First-principles data

According to rev-vdW-DF2, a 2D sheet of Br6SrTh (Pmma, No. 51) (layer number N = 1) has a VBM depth below vacuum of 6.78 eV. At the hybrid DFT (HSE06) level, a 2D sheet of InSbSe5Sn2 (Cmc21, No. 36) (layer number N = 1) shows a VBM depth below vacuum of 5.29 eV. According to DFT-LDA, a (110)-oriented CuMgP surface (F-43m, No. 216) (10.2 Å thick layer) has a VBM depth below vacuum of 4.07 eV. At the hybrid DFT (HSE06) level, a (010)-oriented Al2In3N2P3 surface (Imm2, No. 44) (7.7 Å thick layer) shows a VBM depth below vacuum of 5.19 eV. According to BEEF-vdW, a (100) slab of BeSiTe4Tl2 (thickness ≈ 8 Å, indices referred to the ordered cell, Se substituted for the outermost Te) has a VBM depth below vacuum of 5.86 eV. According to hybrid DFT (HSE06), a (001)-oriented AuBr4Rb surface (P21/c, No. 14) (17.5 Å thick layer) has a VBM depth below vacuum of 7.49 eV. At the HISS+SOC level, a (010)-oriented As3Ga5PSb surface (Cm, No. 8) (6.0 Å thick layer) shows a VBM depth below vacuum of 5.59 eV. According to HISS, a 2D sheet of OPb (P63mc, No. 186) (layer number N = 1) has a VBM depth below vacuum of 5.59 eV. According to DFT (PBEsol), the (11-20) surface of SrAlSiH (P3m1) (4.2 Å film) has a VBM depth below vacuum of 3.77 eV. According to DFT (PBEsol), a (11-20)-oriented AsB4P3 surface (P3m1, No. 156) (8.1 Å thick layer) has a VBM depth below vacuum of 5.54 eV. According to DFT (r2SCAN), a (100)-oriented AlO6TaZr surface (P42nm, No. 102) (7.0 Å thick layer) has a VBM depth below vacuum of 7.84 eV. At the SOGGA level, a (110)-oriented O4PbZr surface (I41/a, No. 88) (7.4 Å thick layer) shows a VBM depth below vacuum of 6.20 eV. According to HSE12s, a (010)-oriented Ca5MnP4 surface (Cm, No. 8) (8.1 Å thick layer) (remark: not the ground state) has a VBM depth below vacuum of 3.28 eV. According to TASK, a (100)-oriented CaGeSr surface (P4/nmm, No. 129) (17.1 Å thick layer) has a VBM depth below vacuum of 2.47 eV. According to hybrid DFT (HSE06), the (010) surface of GaAl4As2Sb3 (Cm) (6.3 Å film) has a VBM depth below vacuum of 5.43 eV. At the DFT (r2SCAN) level, a (100)-oriented AlAs2In2P surface (I-4m2, No. 119) (6.2 Å thick layer) shows a VBM depth below vacuum of 5.32 eV.